Computed values

## F-43m phase of ZnTe with N-for-Te substitution at 6.25% of the Te positions (doping level 1.1×10²¹ cm⁻³), periodic doping, neutral charge state, lattice vectors held at pristine r2SCAN+rVV10 values, SOC off
r2SCAN results
remark: not checked against measurements
band velocity renormalization v/v_undoped at the Fermi surface (corrected for Brillouin-zone folding): 0.93
Bloch character of the unfolded band at the Fermi energy: 83 %
fraction of the band's weight on nitrogen at the Fermi surface: 1.4 %
pre-doping band weight on the replaced atom at EF: 5.2 %